DFT-HSE06 predicts that Pt_Ge in Ge (at the measured lattice, charge +1, spin 1/2, about C3v symmetry, nucleus: Ge with 4 Ge at 2.45 Å, 6.14 Å from the atom with the most spin, mean of 3 alike) (remark: sensitive to the k-mesh; rough, as it's sensitive to the k-mesh; the isotropic part lacks core polarization) has a ⁷³Ge Fermi contact hyperfine interaction of -15.5 MHz and a ⁷³Ge dipolar hyperfine constant T (A∥ = a_iso + 2T) of -1.34 MHz.